r2SCAN meta-GGA predicts that monoclinic Pt7Sc3Si4 in No. 12 has an elastic stiffness constant C46 of 1.1 GPa.